DFT results

Y3Sc2In2N7 (R3m), neutral interstitial H atom (H_i), 42-atom cell, chemical potentials of the pure elements
functional: r2SCAN+D3(BJ)
ΔEf: 1.17 eV

TiTaNbRu3 (P4mm), neutral Ta-on-Ti antisite (TaTi), 24-atom cell, chemical potentials of the pure elements
functional: TM
remark: doubtful: it includes the strain energy of another functional's geometry
ΔEf: 0.83 eV

Y2RuIr3Ga4 (P-4m2), neutral Ga vacancy (site 2 of 3), 30-atom cell, from the pure elements
functional: rMS-RPBEl
remark: doubtful: it includes the strain energy of another functional's geometry
ΔEf: 1.24 eV

Zr2Ti6Si7Ge (Cm), neutral Si monovacancy (VSi) (site 2 of 5), 32-atom cell, chemical potentials of the pure elements
functional: DFT (r2SCAN)
ΔEf: 2.63 eV

PdCuGaO4 (Imma), neutral Cu-on-Pd antisite (CuPd), 28-atom cell, chemical potentials of the pure elements
functional: r2SCAN+D3(BJ)-ATM
remark: doubtful: it includes the strain energy of another functional's geometry
ΔEf: -0.34 eV

MnIn2SnO6 (R3), neutral interstitial H atom (H_i), 40-atom cell, chemical potentials of the pure elements
functional: DFT (r2SCAN)
ΔEf: 1.21 eV

YTi2Rh2 (I4/mmm), neutral Rh vacancy, 25-atom cell, from the pure elements
functional: DFT (PBEsol)
ΔEf: 3.36 eV

La6YS8 (I4/mmm), neutral La monovacancy (VLa), 30-atom cell, chemical potentials of the pure elements
functional: BEEF-vdW
remark: doubtful: it includes the strain energy of another functional's geometry
ΔEf: 2.36 eV

gillardite (H6Cu3NiO6Cl2), neutral O interstitial (O_i), 36-atom cell, chemical potentials of the pure elements
functional: DFT (r2SCAN)
ΔEf: 1.22 eV

WPt (Amm2), neutral Pt-on-W antisite (PtW) (next to 8 Pt and 4 W), Pt-rich limit, 36-atom supercell
functional: r2SCAN+SOC
remark: doubtful: it includes the strain energy of another functional's geometry
ΔEf: 0.33 eV

Ti6PtGe2 (P-62m), neutral Ge monovacancy (VGe), 27-atom cell, chemical potentials of the pure elements
functional: BEEF-vdW
remark: doubtful: it includes the strain energy of another functional's geometry
ΔEf: 3.65 eV

SrAgO2 (P4/mmm), neutral interstitial H atom (H_i), 32-atom cell, chemical potentials of the pure elements
functional: hybrid DFT (HSE06)
remark: doubtful: it includes the strain energy of another functional's geometry
ΔEf: -0.85 eV

Zn3GeSb4 (I-42m), neutral Zn monovacancy (VZn) (site 1 of 2), 32-atom cell, chemical potentials of the pure elements
functional: DFT (r2SCAN)
ΔEf: 1.62 eV

Ag8Al3 (C2/m), neutral Al-on-Ag antisite (AlAg) (site 3 of 4), Al-rich limit, 33-atom supercell
functional: MS1
remark: doubtful: it includes the strain energy of another functional's geometry
ΔEf: -0.24 eV

Nb3N2 (R-3c), neutral N monovacancy (VN), Nb-rich limit, 40-atom supercell
functional: hybrid DFT (HSE06)
remark: doubtful: it includes the strain energy of another functional's geometry
ΔEf: -0.27 eV

CaZn11 (I41/amd), neutral Zn vacancy (site 3 of 3), 24-atom cell, Ca-rich
functional: AM05
remark: doubtful: it includes the strain energy of another functional's geometry
ΔEf: 0.74 eV